## a-SiO2 surface, F surface density 4.1 nm⁻², etch step (*O)SiF3 + Cl2(g) → *OCl + SiClF3(g) (Cl2 breaking the last Si-O back bond; once the site has reacted with 1 HF), initial Si site coordination: 3 F at 1.56/1.56/1.57 Å + 1 O at 1.60 Å, A_cell = 1.45 nm²
transition-state theory on rev-vdW-DF2//r²SCAN+rVV10 results
remark: r2SCAN+rVV10 missed its lab check on barriers; a lower path may exist; one patch of a glass that a learned potential made; one site of one small amorphous model; the surface is metastable, as it has a lower form
log10 of the rate of passing over the activation barrier in s⁻¹ per available site, gas reactant at 1 Torr, 25 °C: -45.6
log10 of the rate of passing over the activation barrier in s⁻¹ per available site, gas reactant at 1 Torr, 250 °C: -25.1
log10 of the rate of passing over the activation barrier in s⁻¹ per available site, gas reactant at 1 Torr, 600 °C: -14.0
log10 of the unimolecular rate constant in s⁻¹ at 25 °C, adsorbed state to transition state: -38.3
log10 of the unimolecular rate constant in s⁻¹ at 250 °C, adsorbed state to transition state: -16.9

## Si(111) with a monolayer of Br (one on each outermost Si atom), etch step (*Si)3SiBr + HF(g) → (*Si)2SiBrF + *SiH (HF breaking the Si-Si back bond), cell area 1.15 nm²
transition-state theory on r²SCAN+rVV10 results
remark: this method missed its lab check on barriers; a higher saddle may lie on the way; other bonds change too
log₁₀[r(1 Torr, 25 °C)/s⁻¹] for reaction from the gas phase (r per free site): -36.5
log₁₀[r(1 Torr, 250 °C)/s⁻¹] for reaction from the gas phase (r per free site): -19.7
log₁₀[r(1 Torr, 600 °C)/s⁻¹] for reaction from the gas phase (r per free site): -10.6
common logarithm of the rate coefficient in s⁻¹ for crossing the barrier from the adsorbed state at 25 °C: -31.1
common logarithm of the rate coefficient in s⁻¹ for crossing the barrier from the adsorbed state at 250 °C: -13.1

## H/Ge(100)-(2×1) with H-Ge-Ge-H dimers, etch step (*Ge)2(*GeH)Ge• + CH3Cl(g) → (*Ge)2(*GeH)GeCl + CH3(g) (the dangling bond taking Cl from CH3Cl), cell area 1.28 nm²
transition-state theory on HSE06-D3(BJ)//r²SCAN+rVV10 results
remark: this method missed its lab check on barriers; semilocal DFT tends to lower or remove radicals' barriers
log₁₀[r(1 Torr, 25 °C)/s⁻¹] for reaction from the gas phase (r per free site): -2.2
log₁₀[r(1 Torr, 250 °C)/s⁻¹] for reaction from the gas phase (r per free site): 0.3
log₁₀[r(1 Torr, 600 °C)/s⁻¹] for reaction from the gas phase (r per free site): 2.0
common logarithm of the rate coefficient in s⁻¹ for crossing the barrier from the adsorbed state at 25 °C: 3.0
common logarithm of the rate coefficient in s⁻¹ for crossing the barrier from the adsorbed state at 250 °C: 7.2
common logarithm of the rate coefficient in s⁻¹ for crossing the barrier from the adsorbed state at 600 °C: 9.5

## uncovered monoclinic ZrO2 (-111), etch step NF3(g) → 2 F (each on 1 Zr) + F (on 2 Zr) + N (on 1 O), which forms NO, with the surface's Zr-O and Zr-O parted, where the NO is held as a cation (NF3 breaking its N-F bond), 1.33 nm² supercell
transition-state theory on rev-vdW-DF2//r²SCAN+rVV10 results
remark: not checked against measurements
log10 of the rate of passing over the activation barrier in s⁻¹ per available site, gas reactant at 1 Torr, 25 °C: 3.5
log10 of the rate of passing over the activation barrier in s⁻¹ per available site, gas reactant at 1 Torr, 250 °C: 2.7
log10 of the rate of passing over the activation barrier in s⁻¹ per available site, gas reactant at 1 Torr, 600 °C: 2.5
log10 of the unimolecular rate constant in s⁻¹ at 25 °C, adsorbed state to transition state: 9.9
log10 of the unimolecular rate constant in s⁻¹ at 250 °C, adsorbed state to transition state: 10.9
log10 of the unimolecular rate constant in s⁻¹ at 600 °C, adsorbed state to transition state: 11.5

## Si0.5Ge0.5(100)-(2×1), with one H on each dimer atom, etch step (*Ge)2(*SiH)Ge• + CH3Cl(g) → (*Ge)2(*SiH)GeCl + CH3(g) (the dangling bond taking Cl from CH3Cl), 1.22 nm² cell
transition-state theory on rev-vdW-DF2//r²SCAN+rVV10 results
remark: r2SCAN+rVV10 missed its lab check on barriers; one random arrangement of the alloy; semilocal DFT tends to lower or remove radicals' barriers
log₁₀[r(1 Torr, 25 °C)/s⁻¹] for reaction from the gas phase (r per free site): 0.4
log₁₀[r(1 Torr, 250 °C)/s⁻¹] for reaction from the gas phase (r per free site): 1.9
log₁₀[r(1 Torr, 600 °C)/s⁻¹] for reaction from the gas phase (r per free site): 2.9
common logarithm of the rate coefficient in s⁻¹ for crossing the barrier from the adsorbed state at 25 °C: 6.2
common logarithm of the rate coefficient in s⁻¹ for crossing the barrier from the adsorbed state at 250 °C: 9.0
common logarithm of the rate coefficient in s⁻¹ for crossing the barrier from the adsorbed state at 600 °C: 10.6

## beta-Si3N4 (0001) surface, 6.0 NH2/nm² + 6.0 NH/nm², reaction N-SiH2Cl* + H → N-SiH2* + HCl (ligand's removal by a hydrogen atom; following N-H* + SiH2Cl2 → N-SiH2Cl* + HCl; the grafted Si is bonded to one NH of the surface), 1.50 nm² supercell
transition-state theory on ωB97M-V//r²SCAN+rVV10 with a CCSD(T) cluster correction results
remark: not checked against measurements; a lower path may exist
log10 of the gas-surface reaction rate in s⁻¹ per free site at a reactant gas pressure of 1 Torr and 100 °C: -7.4
log10 of the gas-surface reaction rate in s⁻¹ per free site at a reactant gas pressure of 1 Torr and 200 °C: -4.6
log10 of the gas-surface reaction rate in s⁻¹ per free site at a reactant gas pressure of 1 Torr and 300 °C: -2.9
log10 of the gas-surface reaction rate in s⁻¹ per free site at a reactant gas pressure of 1 Torr and 400 °C: -1.6

## hydroxylated α-Al2O3(0001), with 15.3 bridging OH per nm², reaction O-H* + AlMe2Cl → O-AlMe2* + HCl (first ligand exchange), 1.37 nm² cell
transition-state theory on rev-vdW-DF2//r²SCAN+rVV10 results
remark: r2SCAN+rVV10 missed its lab check on barriers; a lower path may exist; the products lie above the transition state; the saddle may be that of another motion
log10 of the pseudo-first-order rate constant (s⁻¹) for reaction of a free site with the gas at 1 Torr and 400 °C: 4.1
common logarithm of the rate coefficient in s⁻¹ for reaction from the adsorbed state at T = 100 °C: -2.1
common logarithm of the rate coefficient in s⁻¹ for reaction from the adsorbed state at T = 200 °C: 1.3
common logarithm of the rate coefficient in s⁻¹ for reaction from the adsorbed state at T = 300 °C: 3.5
common logarithm of the rate coefficient in s⁻¹ for reaction from the adsorbed state at T = 400 °C: 5.0

## 4H-SiC(0001) with a single hydrogen atom chemisorbed on each first-layer Si atom, etch step (*C)2Si(OH)2 + H2O(g) → (*C)Si(OH)3 + *CH (H2O breaking the Si-C back bond; once the site has reacted with 1 H2O), cell area 0.98 nm²
transition-state theory on RPBE//r²SCAN+rVV10 results
remark: r2SCAN+rVV10 missed its lab check on barriers; on the hexagonally stacked one of this polytype's two terraces
log₁₀[r(1 Torr, 25 °C)/s⁻¹] for reaction from the gas phase (r per free site): -37.8
log₁₀[r(1 Torr, 250 °C)/s⁻¹] for reaction from the gas phase (r per free site): -21.0
log₁₀[r(1 Torr, 600 °C)/s⁻¹] for reaction from the gas phase (r per free site): -12.0